Calculated properties

crystal & space group & method & result \\
\hline
Zr5Si3N & P63/mcm, No. 193 & r2SCAN meta-GGA & formation energy from the elements -1.17 eV per atom \\
Ba2TeI2 & R-3m & HSE06+D3 & net spin moment 0.00 μ_B/atom \\
β-La2WO6 & - & r2SCAN, of the electrons alone, at long wavelengths & double refraction 0.009; refraction index 2.171 \\
2H-CuAlO2 & P63/mmc & HSE06 hybrid DFT & computed lowest direct bandgap 3.93 eV \\